Compound & Symmetry & Theory & Isotropic Poisson ratio (VRH) & Polycrystalline longitudinal sound velocity [km/s] & S-wave velocity of the polycrystalline material [km/s] & θ$_{D}$ from the mean sound velocity [K] \\
\hline
CsCl-type RuTi & - & PET-OMAD-S (machine-learned potential) & 0.286 & 6.260 & 3.429 & 471.1 \\
CuAg & No. 59 & GGA-PBEsol & 0.383 & 4.267 & 1.860 & 258.4 \\